Computed values

Calculations on monoclinic Ge2BiSb3Te8 (Cm, monoclinic) with r2SCAN+rVV10 (remark: doubtful: it includes the strain energy of another functional's geometry) yield a formation energy of -0.12 eV/atom.
Calculations on B19 TiAu(110) (7.3 Å thin film) with DFT-PBEsol yield an E_surf of 1.82 J/m2.
Calculations on a freestanding sheet of monoclinic HfS3 (P21/m, monoclinic) (1 ML) with vdW-DF2 yield an E_vac − E_VBM of 6.23 eV.
With DFT-PBE, we obtain for inverse spinel MgGa2O4 (Imma, orthorhombic) a computed widest DOS gap near the Fermi level E_F of 2.697 eV and a computed energy gap between occupied and unoccupied states of 2.697 eV.